According to rev-vdW-DF2, an adlayer of AlF on Al/Ni-terminated NiAl(110) (0.94 nm² cell) (remark: lies above a mixture of thinner and denser layers in rev-vdW-DF2) has a work function at an adsorbate density of 4.3 nm⁻² of 6.33 eV, an adsorbate Bader charge, averaged over the adlayer, at 4.3 adsorbates/nm² of 0.81 e, a work function at an adsorbate density of 6.4 nm⁻² of 4.92 eV, an adsorbate Bader charge, averaged over the adlayer, at 6.4 adsorbates/nm² of 0.63 e and a work function at an adsorbate density of 11.7 nm⁻² of 4.67 eV.

At the r2SCAN+rVV10 level, Pt(111) + 15.0 H/nm² (adsorbed on the bare surface) (periodic surface cell, 0.80 nm² in area) (remark: a rebuilt layer, which a real surface needn't reach; r2SCAN+rVV10's magnetism here may be an artefact; this method missed its lab check on level shifts) shows a WF of 5.11 eV and a work function change upon surface modification of -0.69 eV.

At the RPBE on rescaled r2SCAN geometries level, an isolated 1.85 nm thick (100) slab of Ag (space group Fm3̄m, no. 225) (9 ML thick) (remark: this method missed its lab check on elements' work functions) shows a work function Φ of 4.02 eV.

At the rev-vdW-DF2 level, PF₃(ads) on δ-Ni₂Si(100), Ni termination, axes chosen so that b < a < c (slab area 1.05 × 10⁻¹⁴ cm² per cell) (remark: at best metastable in rev-vdW-DF2; a forced packing, past saturation) shows a work function at an adsorbate density of 6.7 nm⁻² of 5.55 eV, an adsorbate Bader charge, averaged over the adlayer, at 6.7 adsorbates/nm² of -0.01 e, a work function at an adsorbate density of 7.6 nm⁻² of 5.50 eV and an adsorbate Bader charge, averaged over the adlayer, at 7.6 adsorbates/nm² of -0.03 e.

At the r2SCAN level, an isolated 1.81 nm thick (110) slab of MoSi₂ (space group I4/mmm, no. 139) (slab of 8 atomic layers, ordered N adlayer (5.6 atoms/nm²) on the top surface) (remark: this method missed its lab check on elements' work functions) shows an average work function of the top and bottom surfaces of 4.51 eV.

According to rev-vdW-DF2, a 1,5-cyclooctadiene (cod) adlayer on Rh(111) (1.57 nm² cell, cod: 1,5-cyclooctadiene) (remark: the surface itself rearranges; at best metastable in rev-vdW-DF2; a forced packing, past saturation) has a work function at an adsorbate density of 5.1 nm⁻² of 3.83 eV and an adsorbate Bader charge, averaged over the adlayer, at 5.1 adsorbates/nm² of -0.17 e.

According to rev-vdW-DF2, an adlayer of C6H6 on Mo(111) (1.55 nm² cell) (remark: a forced packing, past saturation) has a work function at an adsorbate density of 3.2 nm⁻² of 3.36 eV and an adsorbate Bader charge, averaged over the adlayer, at 3.2 adsorbates/nm² of -0.99 e.

At the rev-vdW-DF2 level, atomic C adlayer on Ru(101̄1) (slab area 0.93 × 10⁻¹⁴ cm² per cell) (remark: lies above a mixture of thinner and denser layers in rev-vdW-DF2) shows a work function at an adsorbate density of 9.7 nm⁻² of 5.83 eV and an adsorbate Bader charge, averaged over the adlayer, at 9.7 adsorbates/nm² of -0.60 e.

According to rev-vdW-DF2, an adlayer of TiCp on Al-terminated Al3Ti(110) (slab area 1.87 × 10⁻¹⁴ cm² per cell) (remark: the program warned about an electronic state) has a work function at an adsorbate density of 1.6 nm⁻² of 3.96 eV, an adsorbate Bader charge, averaged over the adlayer, at 1.6 adsorbates/nm² of 0.45 e, a work function at an adsorbate density of 3.7 nm⁻² of 3.87 eV, an adsorbate Bader charge, averaged over the adlayer, at 3.7 adsorbates/nm² of 0.36 e, a work function at an adsorbate density of 4.3 nm⁻² of 3.50 eV and an adsorbate Bader charge, averaged over the adlayer, at 4.3 adsorbates/nm² of 0.34 e.

At the r2SCAN+rVV10 level, one Bi atom on free-standing graphene bearing a double vacancy with 4 rim substitutions alternating between N and O (adsorbed state, 70-atom supercell of the sheet) shows a work function of the atom-bearing side of 3.68 eV.

At the rev-vdW-DF2 level, an adlayer of TiCp on Si-terminated TiSi(210) (axes b < c < a) (slab area 1.95 × 10⁻¹⁴ cm² per cell) (remark: the program warned about an electronic state) shows a work function at an adsorbate density of 4.1 nm⁻² of 3.40 eV and an adsorbate Bader charge, averaged over the adlayer, at 4.1 adsorbates/nm² of 0.34 e.

According to r2SCAN, a free-standing 0.43 nm diameter [110] nanowire of TaAs (space group I41md) (4 atoms per repeat, as Ta2As2) (remark: this method missed its lab check on elements' work functions; magnetic here, unlike the bulk, perhaps spuriously) has a work function Φ of 4.52 eV.